compound & case & functional & remark & result \\
\hline
Nb(110) with a terrace F coverage of 0.8 nm⁻² & etch step *NbOF2 + *F → NbOF3(g) (the Nb is an adatom, and takes F from the terrace), 1.23 nm² cell & transition-state theory on r²SCAN+rVV10 & not checked against measurements; its electronic state is in doubt; the products lie above the transition state; the saddle may be that of another motion & log10 of the rate constant of crossing the barrier in s⁻¹ (25 °C) 3.3; log10 of the rate constant of crossing the barrier in s⁻¹ (250 °C) 7.4; log10 of the rate constant of crossing the barrier in s⁻¹ (600 °C) 9.6 \\
otherwise clean Si0.5Ge0.5(001)-2×1 with its in-plane lattice constant fixed to that of Si (strain −2.0%) & reaction SiH2* → SiH* + H* (decomposition of an adsorbed fragment; the group's H moves to a surface Si atom that is two bonds from its site) bridging the two atoms of one dimer (Si and Si), 2.36 nm² cell & transition-state theory on RPBE//r²SCAN+rVV10 & r2SCAN+rVV10 missed its lab check on barriers; one random arrangement of the alloy & log10 of the rate constant of crossing the barrier in s⁻¹ (400 °C) 5.2; log10 of the rate constant of crossing the barrier in s⁻¹ (600 °C) 7.0; log10 of the rate constant of crossing the barrier in s⁻¹ (800 °C) 8.1; log10 of the rate constant of crossing the barrier in s⁻¹ (1000 °C) 8.9 \\
amorphous SiO2 slab with an areal density of 4.1 OH per nm² & etch step (*O)2SiF(OH) + HF(g) + H2O(g) → (*O)SiF2(OH) + *OH + H2O(g) (HF breaking the Si-O back bond, with H2O as the proton's relay), at a site where one Si atom starts bonded to F at 1.59, O at 1.59, O at 1.61, O at 1.63 Å, 1.45 nm² cell & transition-state theory on ωB97M-V//r²SCAN+rVV10 with a CCSD(T) cluster correction & r2SCAN+rVV10 missed its lab check on barriers; one patch of a glass that a learned potential made; one site of one small amorphous model; the products lie above the transition state; the reference surface relaxed to a lower form; the surface is metastable, as it has a lower form & log10 of the rate constant of crossing the barrier in s⁻¹ (from an intermediate, 25 °C) 8.9; log10 of the rate constant of crossing the barrier in s⁻¹ (from an intermediate, 250 °C) 11.2 \\
clean Si(001)-(2×1) surface with rebonded SB step edges & reaction H2O(g) → OH* + H* (dissociative adsorption) at the two atoms of the upper terrace's last dimer (bare Si and bare Si), 4.73 nm² cell & transition-state theory on rev-vdW-DF2//r²SCAN+rVV10 & r2SCAN+rVV10 missed its lab check on barriers; the steps were kept buckled, though a level form with spins is lower in some methods & log10 of the rate constant of crossing the barrier in s⁻¹ (from the adsorbed state, 1000 °C) 11.4 \\
H-covered Ge(110) surface, apart from the reacting sites & reaction Si2H5* → SiH* + SiH4(g) (elimination from an adsorbed fragment; the group's SiH3 leaves with one of its own H atoms) at two bonded surface atoms (Ge-Si2H5 and Ge-H), 1.36 nm² cell & transition-state theory on ωB97M-V//r²SCAN+rVV10 & not checked against measurements; the products lie above the transition state & log10 of the rate constant of crossing the barrier in s⁻¹ (300 °C) -2.8; log10 of the rate constant of crossing the barrier in s⁻¹ (400 °C) -0.4; log10 of the rate constant of crossing the barrier in s⁻¹ (500 °C) 1.3 \\
W(110) with 0.9 Br per nm² on its terrace & etch step *WBr2 + *Br → WBr3(g) (the W is an adatom, and takes Br from the terrace), 1.13 nm² cell & transition-state theory on r²SCAN+rVV10 & not checked against measurements; the products lie above the transition state & log10 of the rate constant of crossing the barrier in s⁻¹ (25 °C) -11.7; log10 of the rate constant of crossing the barrier in s⁻¹ (250 °C) -1.2; log10 of the rate constant of crossing the barrier in s⁻¹ (600 °C) 4.3 \\
bare Ir(111) & reaction Ti(NMe2)3* → Ti(NMe2)2* + NMe2* (further dissociation; following Ti(NMe2)4 → Ti(NMe2)3* + NMe2*; the grafted Ti is bonded to three Ir of the surface), 1.02 nm² cell & transition-state theory on rev-vdW-DF2//r²SCAN+rVV10 & not checked against measurements & log10 of the rate constant of crossing the barrier in s⁻¹ (100 °C) 0.5; log10 of the rate constant of crossing the barrier in s⁻¹ (200 °C) 3.1; log10 of the rate constant of crossing the barrier in s⁻¹ (300 °C) 4.9; log10 of the rate constant of crossing the barrier in s⁻¹ (400 °C) 6.1 \\
amorphous InGaZnO4 with 6.9×10¹⁴ OH/cm² & reaction O-H* + O-AlMe2* → (O)2AlMe* + CH4 (later ligand exchange; following O-H* + AlMe3 → O-AlMe2* + CH4; the grafted Al is bonded to one O and one OH of the surface), 1.16 nm² cell & transition-state theory on rev-vdW-DF2//r²SCAN+rVV10 & r2SCAN+rVV10 missed its lab check on barriers; one patch of a glass that a learned potential made & log10 of the rate constant of crossing the barrier in s⁻¹ (100 °C) 0.9; log10 of the rate constant of crossing the barrier in s⁻¹ (200 °C) 3.1; log10 of the rate constant of crossing the barrier in s⁻¹ (300 °C) 4.6; log10 of the rate constant of crossing the barrier in s⁻¹ (400 °C) 5.6 \\
clean (11-20)-oriented InN surface & reaction Ge (adatom) + In (top layer) → Ge (top layer) + In (adatom) (an adatom's exchange into the top layer), 1.40 nm² cell & transition-state theory on rev-vdW-DF2//r²SCAN+rVV10 & not checked against measurements & log10 of the rate constant of crossing the barrier in s⁻¹ (400 °C) 7.7; log10 of the rate constant of crossing the barrier in s⁻¹ (550 °C) 8.7; log10 of the rate constant of crossing the barrier in s⁻¹ (700 °C) 9.3 \\
GaN(0001)-(2×2) with N_ad atoms on an otherwise H-covered surface & reaction NH2* + H* → NH3(g) (recombinative desorption) at an adatom and the nearest rest atom (N-H and Ga-NH2), 1.05 nm² cell & transition-state theory on rev-vdW-DF2//r²SCAN+rVV10 & r2SCAN+rVV10 missed its lab check on barriers; the products lie above the transition state & log10 of the rate constant of crossing the barrier in s⁻¹ (700 °C) 4.1; log10 of the rate constant of crossing the barrier in s⁻¹ (900 °C) 5.6; log10 of the rate constant of crossing the barrier in s⁻¹ (1100 °C) 6.6 \\
m-HfO2(-111) surface with mixed hydroxylation, 2.3 bridging and 2.3 terminal OH per nm² & reaction O-Hf(NEtMe)3* → O-Hf(NEtMe)(NMeCHMe)* + HNEtMe (hydrogen transfer between ligands; following O-H* + Hf(NEtMe)4 → O-Hf(NEtMe)3* + HNEtMe; the grafted Hf is bonded to two O of the surface), 1.31 nm² cell & transition-state theory on HSE06-D3(BJ)//r²SCAN+rVV10 & not checked against measurements; the products lie above the transition state & log10 of the rate constant of crossing the barrier in s⁻¹ (from the start of the path, 100 °C) -6.5; log10 of the rate constant of crossing the barrier in s⁻¹ (from the start of the path, 200 °C) -2.4; log10 of the rate constant of crossing the barrier in s⁻¹ (from the start of the path, 300 °C) 0.3; log10 of the rate constant of crossing the barrier in s⁻¹ (from the start of the path, 400 °C) 2.2 \\
2×1 reconstruction of the clean Si(001) surface & reaction PH3(g) → PH2* + H* (dissociative adsorption; PH2 goes to the Si atom and H to the Ga atom) at the two atoms of one dimer (bare Si and bare Ga), 2.36 nm² cell & transition-state theory on RPBE//r²SCAN+rVV10 & r2SCAN+rVV10 missed its lab check on barriers; the adsorbed state is at another site & log10 of the rate constant of crossing the barrier in s⁻¹ (from the adsorbed state, 400 °C) 5.3; log10 of the rate constant of crossing the barrier in s⁻¹ (from the adsorbed state, 600 °C) 7.0; log10 of the rate constant of crossing the barrier in s⁻¹ (from the adsorbed state, 800 °C) 8.1; log10 of the rate constant of crossing the barrier in s⁻¹ (from the adsorbed state, 1000 °C) 8.8 \\
clean (110)-oriented InP surface & reaction Te (adatom) + P (top layer) → Te (top layer) + P (adatom) (an adatom's exchange into the top layer), 1.47 nm² cell & transition-state theory on rev-vdW-DF2//r²SCAN+rVV10 & not checked against measurements; a lower path may exist & log10 of the rate constant of crossing the barrier in s⁻¹ (400 °C) 1.9; log10 of the rate constant of crossing the barrier in s⁻¹ (550 °C) 3.8; log10 of the rate constant of crossing the barrier in s⁻¹ (700 °C) 5.2 \\
H:Ge(001)-2×1 with one Sb atom paired with the first atom in its dimer & reaction H* + H* → H2(g) (recombinative desorption) at neighbouring atoms of two dimers in one row (Ge-H and Ge-H), no H on Sb, 2.56 nm² cell & transition-state theory on RPBE//r²SCAN+rVV10 & r2SCAN+rVV10 missed its lab check on barriers & log10 of the rate constant of crossing the barrier in s⁻¹ (300 °C) 1.3; log10 of the rate constant of crossing the barrier in s⁻¹ (400 °C) 3.1; log10 of the rate constant of crossing the barrier in s⁻¹ (500 °C) 4.4 \\
β-Si3N4(0001) with 6.0 surface NH2 and 6.0 surface NH species per square nanometre & reaction N-AlMe2* + NH3 + NH3 → N-AlMe(NH2)* + CH4 + NH3 (co-reactant's ligand exchange; following N-H* + AlMe3 → N-AlMe2* + CH4; the grafted Al is bonded to one N and two NH2 of the surface), 1.50 nm² cell & transition-state theory on rev-vdW-DF2//r²SCAN+rVV10 & r2SCAN+rVV10 missed its lab check on barriers & log10 of the rate constant of crossing the barrier in s⁻¹ (from the adsorbed state, 100 °C) -5.6; log10 of the rate constant of crossing the barrier in s⁻¹ (from the adsorbed state, 200 °C) -2.1; log10 of the rate constant of crossing the barrier in s⁻¹ (from the adsorbed state, 300 °C) 0.2; log10 of the rate constant of crossing the barrier in s⁻¹ (from the adsorbed state, 400 °C) 1.9 \\
hydroxylated bixbyite In2O3(111), with 3.4 bridging OH per nm² & reaction O-InMe2* + H2O → O-InMe(OH)* + CH4 (co-reactant's ligand exchange; following O-H* + InMe3 → O-InMe2* + CH4; the grafted In is bonded to one O and one OH of the surface), 1.78 nm² cell & transition-state theory on HSE06-D3(BJ)//r²SCAN+rVV10 & r2SCAN+rVV10 missed its lab check on barriers; a higher saddle may lie on the way; the barrier may be largely the molecule's release from another site & log10 of the rate constant of crossing the barrier in s⁻¹ (from the adsorbed state, 400 °C) 2.2 \\
bare Ru(0001) & reaction F* + SiF3* → SiF4 (ligand's removal by a reducing agent's fragment; following SiF4 → SiF3* + F*; the grafted Si is bonded to three Ru of the surface), 1.01 nm² cell & transition-state theory on RPBE//r²SCAN+rVV10 & not checked against measurements; the products lie above the transition state & log10 of the rate constant of crossing the barrier in s⁻¹ (100 °C) 7.5; log10 of the rate constant of crossing the barrier in s⁻¹ (200 °C) 8.4; log10 of the rate constant of crossing the barrier in s⁻¹ (300 °C) 9.0; log10 of the rate constant of crossing the barrier in s⁻¹ (400 °C) 9.4 \\
clean (110)-oriented GaP surface & reaction Zn (adatom) + Ga (top layer) → Zn (top layer) + Ga (adatom) (an adatom's exchange into the top layer), 1.25 nm² cell & transition-state theory on r²SCAN+rVV10 & not checked against measurements & log10 of the rate constant of crossing the barrier in s⁻¹ (400 °C) 2.9; log10 of the rate constant of crossing the barrier in s⁻¹ (550 °C) 4.7; log10 of the rate constant of crossing the barrier in s⁻¹ (700 °C) 6.0 \\
unpassivated Rh(111) surface & reaction C5H5* → C5H4* + H* (ligand's decomposition on a metal; following CpH → C5H5* + H), 0.99 nm² cell & transition-state theory on RPBE//r²SCAN+rVV10 & its electronic state is in doubt; r2SCAN+rVV10's magnetism here may be an artefact & log10 of the rate constant of crossing the barrier in s⁻¹ (100 °C) -0.9; log10 of the rate constant of crossing the barrier in s⁻¹ (200 °C) 2.1; log10 of the rate constant of crossing the barrier in s⁻¹ (300 °C) 4.0; log10 of the rate constant of crossing the barrier in s⁻¹ (400 °C) 5.4 \\
clean GaAs(001)-(2×4)β2 & reaction PH2C(CH3)3(g) → PHC(CH3)3* + H* (dissociative adsorption; PHC(CH3)3 goes to the Ga atom and H to the As atom) at a threefold atom at the trench's edge and the dimer atom that it bears (bare Ga and bare As), 2.55 nm² cell & transition-state theory on rev-vdW-DF2//r²SCAN+rVV10 & r2SCAN+rVV10 missed its lab check on barriers & log10 of the rate constant of crossing the barrier in s⁻¹ (from the adsorbed state, 400 °C) 4.1; log10 of the rate constant of crossing the barrier in s⁻¹ (from the adsorbed state, 550 °C) 5.8; log10 of the rate constant of crossing the barrier in s⁻¹ (from the adsorbed state, 700 °C) 6.9 \\
H-covered (000-1) surface of AlN & reaction Mg(C5H5)2(g) + H* → MgC5H5* + C5H6(g) (exchange with a surface group; the molecule's C atom bonds to the surface group's H atom, and the rest of the molecule stays on the surface) at a surface N atom, H on three top atoms in four, 1.00 nm² cell & transition-state theory on ωB97M-V//r²SCAN+rVV10 & not checked against measurements; crowded by its periodic images & log10 of the rate constant of crossing the barrier in s⁻¹ (from an intermediate, 1100 °C) 6.7; log10 of the rate constant of crossing the barrier in s⁻¹ (from an intermediate, 1350 °C) 7.6; log10 of the rate constant of crossing the barrier in s⁻¹ (from an intermediate, 1600 °C) 8.3 \\
otherwise H-covered Si(001)-2×1, with one C atom in the nearest like top site that isn't bonded to the site & reaction Cl* + H* → HCl(g) (recombinative desorption) at the two atoms of one dimer (Si-Cl and Si-H), 2.36 nm² cell & transition-state theory on r²SCAN+rVV10 & this method missed its lab check on barriers; the products lie above the transition state; the saddle may be that of another motion & log10 of the rate constant of crossing the barrier in s⁻¹ (400 °C) -6.9; log10 of the rate constant of crossing the barrier in s⁻¹ (600 °C) -2.1; log10 of the rate constant of crossing the barrier in s⁻¹ (800 °C) 0.9; log10 of the rate constant of crossing the barrier in s⁻¹ (1000 °C) 2.9 \\
clean (10-10)-oriented GaN surface & reaction Be (adatom) + Ga (top layer) → Be (top layer) + Ga (adatom) (an adatom's exchange into the top layer), 1.32 nm² cell & transition-state theory on rev-vdW-DF2//r²SCAN+rVV10 & not checked against measurements & log10 of the rate constant of crossing the barrier in s⁻¹ (700 °C) 10.8; log10 of the rate constant of crossing the barrier in s⁻¹ (900 °C) 11.2; log10 of the rate constant of crossing the barrier in s⁻¹ (1100 °C) 11.5 \\
fluorinated α-Al2O3 (0001) surface with an F coverage of 10.2 nm⁻² & ligand transfer F* + Si(CH3)4 → CH3* + SiF(CH3)3, which hands CH3 to a top Al atom (originally bonded to 2 O and 2 F), 1.37 nm² cell & transition-state theory on HSE06-D3(BJ)//r²SCAN+rVV10 & r2SCAN+rVV10 missed its lab check on barriers; a higher saddle may lie on the way; the starting site has a lower form & log10 of the rate constant of crossing the barrier in s⁻¹ (from the adsorbed state, 150 °C) 0.1; log10 of the rate constant of crossing the barrier in s⁻¹ (from the adsorbed state, 250 °C) 2.4; log10 of the rate constant of crossing the barrier in s⁻¹ (from the adsorbed state, 350 °C) 4.0 \\